First-principles data

We ran DFT-PBE on the B_C defect (site 2 of 6) in HfSi5C6 (space group Pm) (1 out of 12) (remark: doubtful) and found that its total spin moment per cell is 0.291 μ_B and its largest on-site spin moment is 0.051 μ_B.
We ran PBEsol+D3(BJ) on the Ga_As⁰ defect in Ga3P2As (space group Imm2) (30-site supercell) (remark: doubtful) and found that its total spin moment per cell is 0.244 μ_B and its largest on-site spin moment is 0.028 μ_B.
When Zn substituting for Y in Ga3YN4 (space group P-43m) (1 in 4) is calculated with DFT-PBEsol, the total spin moment per cell is 1 μ_B and the largest on-site spin moment is 0.125 μ_B.
When the Va_Zn⁰ defect in ordered Mg0.6Zn0.4O (space group R-3m) (40-site supercell) is calculated with DFT-PBE, the total spin moment per cell is 1.963 μ_B and the largest on-site spin moment is 0.176 μ_B.